{"formula": "clean W(110)", "case": "reaction HfCp(OMe)3 → C8H13HfO3* + H* (by C-H scission; HfCp(OMe)3 = (cyclopentadienyl)trimethoxohafnium) at a full inhibitor layer of (dimethylamino)trimethylsilane (bound by SiMe3(NMe2) → SiC5H14N* + ½ H2; 2.0 per nm²), slab cell with a surface area of 1.48 nm²", "xc": "r²SCAN+rVV10", "remark": "the inhibitors move aside, over an unknown barrier", "interatomic distance between the reacting carbon and hydrogen atoms at the transition state [angstrom]": 1.30, "interatomic distance between the reacting hydrogen and tungsten atoms at the transition state [angstrom]": 1.79, "interatomic distance between the reacting carbon and tungsten atoms at the transition state [angstrom]": 2.56}
{"formula": "clean Ru(0001)", "case": "reaction HfCp2Cl2 → C10H9Cl2Hf* + H* (by C-H scission; HfCp2Cl2 = dichlorobis(cyclopentadienyl)hafnium) at a full inhibitor layer of butanethiol (bound by BuSH → C4H9S* + ½ H2; 5.7 per nm²), less one molecule per cell,, slab cell with a surface area of 1.57 nm²", "xc": "r²SCAN+rVV10", "remark": "an unconfirmed saddle", "interatomic distance between the reacting carbon and hydrogen atoms at the transition state [angstrom]": 1.55, "interatomic distance between the reacting hydrogen and ruthenium atoms at the transition state [angstrom]": 1.67, "interatomic distance between the reacting carbon and ruthenium atoms at the transition state [angstrom]": 2.08}